Computed values

| compound | functional | descent barrier [eV] | log10 of the islands per cm² | seed left bare at 1 ML [%] | atoms swapped into the seed [%] |
|---|---|---|---|---|---|
| Cu grown at 270 K and 0.001 ML/s on Cu(100) under a strain of +2% | VASP (PBE) | 0.671 | 12.78 | 29.1 | 0.0 |